Calculated properties

the reaction Sc(N(CH3)2)3* + H* → Sc(N(CH3)2)2* + HN(CH3)2* on Al/Sc-terminated Al3Sc(111) was studied in optB88-vdW//rev-vdW-DF2 (remark: this method puts whole depositions too far uphill), where its ΔEr (each adsorbed species calculated separately) equals 0.39 eV.

Within RPBE on r²SCAN geometries, Ga dissolved in AlNi (Pm3̄m) (rich conditions defined by equilibrium with the elemental solids or by vacancy formation energies falling to zero, other intermetallic or compound phases disregarded) (remark: the same calculation in r2SCAN missed its lab check; this route is in doubt) is found to have an activation energy for Ni-vacancy-mediated diffusion at equilibrium under Ni-rich conditions, referenced to the most stable site of 5.87 eV, a Ni-rich equilibrium activation enthalpy of diffusion via V_Al, with its most stable site as the zero of energy of 2.45 eV, an Al-rich equilibrium activation enthalpy of diffusion via V_Ni, with its most stable site as the zero of energy of 2.74 eV and an activation energy for Al-vacancy-mediated diffusion at equilibrium under Al-rich conditions, referenced to the most stable site of 3.49 eV.

Within r2SCAN meta-GGA, a Zn atom (bonded to 4 O; 3.28 Å from the defect) at interstitial H (charge -1; as H on metal; nearest metals Zn at 1.7 Å, In at 1.8 Å, Ga at 2.5 Å, Zn at 3.3 Å and Zn at 3.3 Å) in a-InGaZnO₄ obtained at a quenching rate of 270 K ps⁻¹ (remark: such values missed their lab check; a learned potential made the glass; usually not the lowest form at this charge) is found to have a zinc-67 quadrupolar coupling C_Q of -15.6 MHz and an electric field gradient asymmetry parameter of 0.69.

antipolar orthorhombic (Pbca) ZrO2 with Y on 6.25% of the cation sites and compensating vacancies on 1.56% of the O sites (clamped to the polar phase's (001) plane at 0% biaxial strain, in its own lowest orientation, one quasi-random Zr30Y2O63 cell) was studied in r²SCAN+rVV10, where its mean atomic charge of Y from Bader analysis equals 2.23 e, its mean atomic charge of Zr from Bader analysis equals 2.69 e and its mean atomic charge of O from Bader analysis equals -1.35 e.

wurtzite GaN with Yb on 25% of the cation sites (stress-free, one quasi-random Ga36Yb12N48 cell) was studied in r²SCAN+rVV10, where its unit-cell volume per cation site equals 25.05 Å3, its unit-cell c/a ratio equals 1.580 and its internal parameter u averaged over the cell equals 0.3854.

Ca at an interstitial site in Si (most stable geometry for each charge state) was studied in r2SCAN meta-GGA, where its ΔV_rel (q = +2, EF = EV) equals 24.6 Å3, its Ω_rel for q = +2 with EF at the conduction-band minimum equals 19.0 Å3, its linear strain dependence of the formation energy under in-plane biaxial tension on (001), defect charge +2, Fermi level pinned at the valence band edge equals -188 meV/% and its strain sensitivity of the charged-state formation energy at the VBM, q = +2, uniaxial tensile stress along [110], signed per unit tensile strain equals -88 meV/%.

Within ωB97M-V/SMD//B3LYP-D4 with no outer waters, [In(NH₃)(OH)(H₂O)₄]²⁺ dissolved in water (octahedral coordination, spin singlet) is found to have an In–NH3 Wiberg bond index of 0.39, an In-OH bond order (Wiberg) of 0.60, a lowest In–O(H2O) WBI of 0.27 and a maximum In–OH₂ Wiberg bond index of 0.28.

an NbOI2-type monolayer of NbOI2 (at +2% strain along the metal-oxygen chain axis with the other axis held, in a form with no polar shift, on the polar form's lattice) was studied in r2SCAN meta-GGA (remark: not checked against measurements), where its total energy minus that of the polar form equals 193.88 meV per 8-atom cell.

the reaction Ni(Me-amd)* → Ni* + Me-amd* on Ni(111) (Me-amd: N,N'-dimethylacetamidinate) was studied in harmonic transition-state theory on RPBE//rev-vdW-DF2, where its 200 °C forward rate constant, log10(k/s⁻¹) equals 9.6, its 300 °C forward rate constant, log10(k/s⁻¹) equals 10.2, its 400 °C forward rate constant, log10(k/s⁻¹) equals 10.6 and its log10(k_rev/s⁻¹) at 300 °C, per site at unit coverages equals 11.3.

Pt at an interstitial site in tetragonal ZrO₂ was studied in DD-RSH-CAM (remark: a lower state may be missing; spin-orbit coupling matters here, and is left out; less sure for a partly filled d or f shell; an unsure finite-size correction; this method missed its lab check), where its (4+/5+) charge transition level above the VBM equals 1.83 eV and its (4+/5+) charge transition level below the CBM equals 4.84 eV.

pseudomorphic Fe on monolayer h-BN was studied in rev-vdW-DF2 (remark: the same calculation in r2SCAN+rVV10 missed its lab check on wetting), where its formation energy per atom of monolayer 1 relative to the unstrained bulk metal (negative = wetting) equals 1.58 eV, its per-atom energy of added monolayer 2 with the unstrained bulk metal as zero equals 0.03 eV, its per-atom energy of added monolayer 3 with the unstrained bulk metal as zero equals 0.14 eV, its first-monolayer wetting energy per unit area relative to the bulk metal (negative = wetting) equals 4.65 J/m² and its Eb per atom at 1 ML vs. free atoms (positive = bound) equals 3.45 eV.

A substitutional H impurity at the O site in zircon-type ZrSiO₄ was studied in HSE06 hybrid DFT (remark: the carriers may be the host's own; a further charge may be stable; this method missed its lab check), where its most positive stable charge state equals 1 e and its lowest stable defect charge state equals -1 e.

Within r²SCAN on HSE06 geometries, the O–vacancy pair in C (Fd3̄m) (charge 0, spin 1, about C3v symmetry, nucleus: C with 3 C at 1.49 to 1.50 Å, with the most spin, mean of 3 alike) (remark: in a test radical the isotropic part was over 25% off the all-electron value) is found to have an isotropic HFCC for ¹³C of 147 MHz and a dipolar ¹³C hyperfine coupling constant T (A∥ = a_iso + 2T) of 28.7 MHz.

Within optB88-vdW//r²SCAN+rVV10, tricarbonyl(2,3-dimethylbutadiene)ruthenium adsorbed on a full inhibitor layer of acetylacetone (enol) (bound by Hacac + NH2* → C5H7O2* + NH3; 3.4 per nm²), less one molecule per cell, on NH₂/NH-terminated amorphous Si₃N₄ (4.3 NH₂/nm², 4.3 NH/nm²) (A = 1.16 nm² per cell) (remark: not checked against measurements; one patch of a glass that a learned potential made; the slab has a lower form) is found to have a molecular E_ads, negative for exothermic adsorption of -1.08 eV.

Within HSE06-D3(BJ)//r²SCAN+rVV10 with a ωB97M-V cluster correction, the etch step (*O)3Si(SH) + H2O(g) → (*O)2Si(OH)(SH) + *OH (H2O breaking the Si-O back bond) on α-cristobalite SiO₂(101) surface with 4.9 single silanols/nm² (simulation cell of 1.63 nm²) (remark: r2SCAN+rVV10 missed its lab check on barriers) is found to have an Ea (from the adsorbed state) of 1.88 eV, an ETS (relative to separated reactants) of 1.32 eV and an energy barrier for the reverse reaction of 0.35 eV.

Within scalar-relativistic Hartree-Fock, an isolated pair of neutral I and W atoms (lowest electronic state found, head-on collision, by centre-of-mass energy) (remark: not checked against measurements; lacks spin-orbit coupling, which matters here) is found to have a closest-approach distance at 1 eV of 2.160 angstrom, a closest-approach distance at 3 eV of 2.054 angstrom, a closest-approach distance at 10 eV of 1.851 angstrom, a closest-approach distance at 30 eV of 1.600 angstrom and a closest-approach distance at 100 eV of 1.292 angstrom.